DFT results

MgZrZn2 (P4/mmm), (110) surface, 6.5 Å film / GGA-PBEsol / surface energy 1.35 J/m2